formula & case & method & remark & minimum Si–H bond length [Å] & largest bond length d(Si–H) [Å] & bond distance R(Si–N) [Å] & vertical offset Δz from the highest non-H atom of the pre-adsorption surface [Å] \\
\hline
pristine (101) facet of anatase TiO$_2$ & Si atom (bonded to 3 H and N; one of 3 alike) of intact adsorbed trisilylamine, adsorbed at a surface density of 0.86 × 10¹⁴ per cm² & r2SCAN+rVV10 & at best metastable, as a reacted form is lower & 1.47 & 1.50 & 1.73 & 2.5 \\